| Compound | System | Functional | Remark | C_Q (e²qQ/h) of ⁷¹Ga [MHz] |
|---|---|---|---|---|
| InGaZnO$_{4}$ in a low-density amorphous state at 5.53 g/cm³ | Ga atom (bonded to 4 O at 1.81 to 1.93 Å), sample 3, generated by quenching, no defect introduced | LAK on r²SCAN geometries | such values missed their lab check; a learned potential made the glass | -24.3 |